DFT results

formula & symmetry & case & theory & remark & E$_{bind}$ ($\mathrm{La_{Hf}}$ (q = 0) + $\mathrm{Si_{Hf}}$ (q = +1) ⇌ ($\mathrm{La_{Hf}}$-$\mathrm{Si_{Hf}}$) (q = +1), energy cost of separating the pair) [eV] \\
\hline
orthorhombic hafnium dioxide (HfO$_2$) & Pca2$_1$, no. 29 & lanthanum-on-hafnium substitution neighboring a silicon-on-hafnium substitution & hybrid DFT (HSE06) & the host may rearrange around La_Hf–Si_Hf(+1) & 0.68 \\